Cs2Mg2Te2Se [C2/m, no. 12]; HSE06 hybrid DFT; calculated least direct gap: 3.26 eV; calculated band gap with spin-orbit coupling: 3.12 eV; calculated least direct gap with spin-orbit coupling: 3.12 eV